Simulation summary

[HSE06] Ti4Fe [I4/m, tetragonal]: lowest optical phonon frequency at Γ (imaginary shown as negative) = -67.11 1/cm
[PBEsol] Cs2S2O5 [P1, triclinic]: heat of formation = -1.62 eV/atom [lab value: Cs2S2O5 (phase not stated): formation enthalpy -1521 kJ/mol (298 K)]
[PBEsol] Zn3HgW2O8 [P1, triclinic], -1.2% uniaxial strain along [001]: ΔE vs. the undeformed cell = 0.379 meV/atom, σ_uniaxial (tensile > 0) = -0.736 GPa
[PET-OMat-S (machine-learned potential)] Cd3Sc3Bi3SeS2 [Cm, monoclinic]: heat of formation = -0.46 eV/atom